DFT results

Crystal, Case, Functional, Remark, Length of the breaking Si-Si bond at the TS [Å], "Rigid-slab imaginary frequency at the first-order saddle point, given as a positive number [cm^-1]", net atomic Bader charges summed over the adsorbate in the transition state [e], ZPE difference between transition state and initial state [eV]
the reaction Si3H8* → SiH3SiH2* + SiH3* on Si-terminated tetragonal WSi2(112) precovered with 6.4 Br per nm², 1.24 nm² cell, rev-vdW-DF2, "the layer has a lower arrangement that the search missed; the surface itself rearranges; the layer rearranges into a higher form than its reference, and a lower one may exist; DFT didn't follow the whole path", 2.65, 125, 0.25, 0.02